Calculated properties

At the HSE06-D3(BJ)//r²SCAN+rVV10 with a ωB97M-V cluster correction level, the etch step (*Ge)2(*GeH)Ge(OH) + HBr(g) → (*Ge)2(*GeH)GeBr + H2O(g) (HBr replacing OH) on Ge(100)-(2×1) surface with one OH and one H per dimer (all OH on the same side of the dimer row) (Ge site (starting bonds O 1.80, Ge 2.44, Ge 2.45, Ge 2.52 Å) whose 1.80 Å bond is broken, cell area 1.28 nm²) (remark: not checked against measurements; a proton is already shared or passed in the adsorbed state) shows an adsorption energy before reaction (negative if bound) of -0.92 eV.
At the HSE06//r²SCAN+rVV10 level, α-quartz SiO2(0001) with 9.7 F per nm² (1.44 nm² cell) shows a highest occupied level of the slab's upper half (relative to vacuum) of -10.51 eV and a lowest unoccupied level of the slab's upper half (relative to vacuum) of -1.88 eV.